First-principles data

Ge2SbGaTe5 [P3m1], P3m1 order with 10% unlike pairs by MACE-MPA-0 (machine-learned potential) (remark: doubtful: it includes the strain energy of another functional's geometry) => configurational energy relative to the ordered P3m1 structure containing 20% unlike pairs 13.68 meV per atom
Ba4Zr3SnO12 [Im-3m] by MACE-MPA-0 (machine-learned potential) => GH 83.74 GPa, modulus of elasticity (Hill average) 210.4 GPa, elastic stiffness constant C11 268.7 GPa, elastic stiffness constant C12 81.62 GPa, elastic stiffness constant C44 77.79 GPa